compound, case, method, remark, quadrupole interaction constant C_Q of the ⁷¹Ga nucleus [MHz]
a-InGaZnO4 (cooling rate 270 K/ps), "Ga atom (bonded to 4 O at 1.81 to 1.86 Å), pristine, quenched model 3", LAK on r²SCAN geometries, such values missed their lab check; a learned potential made the glass, -8.7